DFT results

With HSE06, we obtain for Au_i in α-beryllium oxide (remark: this charge state isn't settled) a shortest Au–Be separation, defect charge -2 of 2.03 Å, a shortest Au–Be separation, defect charge -3 of 2.01 Å and a shortest Au–Be separation, defect charge -5 of 2.01 Å.